## a-SiO2 terminated by OH at an areal density of 4.1 nm⁻², band of the antisymmetric C-H stretch of CH2 bonded to C and O (mixed with the antisymmetric C-H stretch of CH3 bonded to C; one mode per cell) at the reacting site after the step O-H* + SiMe3(OEt) → O-SiMe2(OEt)* + CH4, 1.5 nm² cell
r2SCAN+rVV10 results
remark: not checked against measurements; one small patch, and a learned potential made the glass; the product may have lower forms
IR intensity per cell from the dynamic dipole normal to the surface: 2.3 km/mol

## otherwise H-covered Si(110), band of the scissor of SiH2 bonded to Cl and Ge (one mode per cell) at the reacting site before the step SiH2Cl* → SiH* + HCl(g) (at two bonded surface atoms (Ge-SiH2Cl and Ge-H)), 1.3 nm² cell
r2SCAN+rVV10 results
remark: not checked against measurements
IR intensity per cell from the dynamic dipole normal to the surface: 4.2 km/mol